We ran r2SCAN on Na₃TmHg₂Pb₂ (R3m) (remark: 4f moments left out) and found that its magnetic moment per atom is 0.00 Bohr magnetons per atom.